Simulation summary

Bi4Sr4NaK3 [No. 164] by HSE06 with spin-orbit coupling => E_inv (HSE06, negative for inverted bands) -0.21 eV
MoNbTe2I2 [No. 44] by r²SCAN+rVV10 => mean atomic volume 28.2 Å^3/atom
CrP3 [No. 62] by r2SCAN meta-GGA => mass per unit volume 3.60 g/cc, ΔE vs. competing phases 16 meV/atom, E_coh per atom 3.75 eV per atom, N(E_F) 0.21 per eV per atom
CuTcTi2 [No. 225] by r²SCAN+rVV10 => net spin moment 0.00 μ_B/atom
Sn2In2PtRu [No. 166] by r2SCAN meta-GGA => net spin moment 0.00 μ_B/atom
CsRh2In9 [P6/mmm] by r2SCAN meta-GGA => mass per unit volume 7.53 g/cc, ΔE vs. competing phases -22 meV/atom, E_coh per atom 3.14 eV per atom, N(E_F) 0.17 per eV per atom
IrNiCa2N2 [No. 136] by r²SCAN+rVV10 => mean atomic volume 15.4 Å^3/atom
GaTeCl [No. 58] by r²SCAN+D4 with independent particles and HSE06's gap => polarization-dependent absorption edge shift 0.21 eV